First-principles data

Crystal, Case, Method, Remark, Out-of-plane zero-field polarization of the structure in the film's middle (counted from the layered hexagonal structure) [μC/cm²], Electric displacement field in the film's middle [μC/cm²], Out-of-plane strain in the film's middle (relative to the bulk at the same in-plane lattice) [%], Mean out-of-plane polar cation-anion offset in the bulk [Å]
wurtzite Al0.67Sc0.33N(0001) film sandwiched between two Mo(110) electrodes under short-circuit boundary conditions, "8 cation planes thick, ordered alloy with zigzag chains of the rarer cation, bcc Mo strained to fit the film, abrupt single-domain model, with W in place of the metal of the electrode's first plane at its top interface, polarized toward the top interface", r2SCAN+rVV10, not checked against measurements, 109.3, 110.5, 0.4, 0.50